We ran DFT (r2SCAN) on K on Ta's site in amorphous Ta39Al14N47 (mean over sites) (remark: not checked against measurements; a learned potential made the glass; other atoms move most in some hops; some hops don't start from their lowest state; some hops differ from the host atom's; only 2 sites gave a value; sites were chosen for an easy hop of the host's atom) and found that its activation energy of the vacancy hop relative to Ta's own (barrier difference less binding) is -0.72 eV.